1. ReSi5N8 (space group P1), middle pair: HSE theoretical widest gap near the Fermi level 1.549 eV, theoretical gap between filled and empty levels 1.549 eV
2. rhombohedral BiAlO3 (space group R3c), Fe substituting for Al, 1 in 8: LC-ωPBE theoretical widest gap near the Fermi level 8.307 eV, theoretical gap between filled and empty levels 8.307 eV, net spin moment of the cell 5 μB, largest spin moment on one atom 4.225 μB
3. MgInF5 (space group C2/c), neutral F vacancy (site 1 of 3), 28-atom cell: DD-RSH-CAM theoretical widest gap near the Fermi level 5.938 eV, theoretical gap between filled and empty levels 4.099 eV, net spin moment of the cell 1 μB
4. Sn3Hf2S10 (space group P-3m1): rev-vdW-DF2 theoretical widest gap near the Fermi level 1.078 eV, theoretical gap between filled and empty levels 1.078 eV